DFT results

Within PET-OMAD-S (machine-learned potential), NaBiSTe in R3m is found to have an E_f of -0.6 eV atom⁻¹. LuLiO₂ in P6₃/mmc was studied in r2SCAN, where its E_f equals -3.1 eV atom⁻¹. Within r²SCAN+rVV10, VTiMo₂Te₈ in Pmm2 is found to have an E_f of -0.4 eV atom⁻¹. TaCu2Al in Fm-3m was studied in optB88-vdW, where its E_f equals 0.0 eV atom⁻¹. Within r²SCAN+D3(BJ), Ga4SnAs2Se in I-42m (remark: doubtful: it includes the strain energy of another functional's geometry) is found to have an E_f of -0.3 eV atom⁻¹. Ta₃Mo₅ in C2 was studied in PBEsol, where its E_f equals -0.2 eV atom⁻¹. Within rVV10, LuSbBr6 in C2 is found to have an E_f of -1.5 eV atom⁻¹. In₄NAs₃ in Pmm2 was studied in HSE06, where its E_f equals -0.1 eV atom⁻¹. Within WC, TiAgInSn in Pmmm (remark: doubtful: it includes the strain energy of another functional's geometry) is found to have an E_f of -0.1 eV atom⁻¹. Within PBEsol, Au₅Pd in P4/mmm is found to have an E_f of 0.0 eV atom⁻¹. La₂OSeF₂ in R-3m was studied in r²SCAN+rVV10, where its E_f equals -3.8 eV atom⁻¹. Within vdW-DF-cx, BaCa₃Te₄ in P4/mmm (remark: doubtful: it includes the strain energy of another functional's geometry) is found to have an E_f of -1.7 eV atom⁻¹. Within LDA, Hf₂AgIn in P4/mmm is found to have an E_f of -0.2 eV atom⁻¹. Within r2SCAN, WSn3S6Te2 in P3m1 (remark: doubtful: it includes the strain energy of another functional's geometry) is found to have an E_f of -0.2 eV atom⁻¹. Within r²SCAN+SOC, In₅PSb₄ in R3m is found to have an E_f of -0.2 eV atom⁻¹. Within PBEsol, TiNi3Li2 in P4/mmm is found to have an E_f of -0.1 eV atom⁻¹. BeCdSi₂P₄ in I-4 was studied in r2SCAN, where its E_f equals -0.3 eV atom⁻¹. Within optB88-vdW, FeCo₄Pd in P2/m (remark: doubtful: it includes the strain energy of another functional's geometry) is found to have an E_f of 0.1 eV atom⁻¹. LaHfAs₂ in R-3m was studied in MACE-MPA-0 (machine-learned potential), where its E_f equals -1.3 eV atom⁻¹. CaAg₂SiS₄ in I-42m was studied in PBEsol, where its E_f equals -0.8 eV atom⁻¹. Within LDA, ZnHg₄Se₂Te₃ in I-4m2 is found to have an E_f of -0.2 eV atom⁻¹. ScSbO4 in I41/a was studied in AM05 (remark: doubtful: it includes the strain energy of another functional's geometry), where its E_f equals -2.2 eV atom⁻¹. Sb₂SSe₂ in Pnnm was studied in MACE-MPA-0 (machine-learned potential), where its E_f equals -0.2 eV atom⁻¹. Y₂In₂Se₅S in Cm was studied in r²SCAN+D3(BJ), where its E_f equals -1.4 eV atom⁻¹.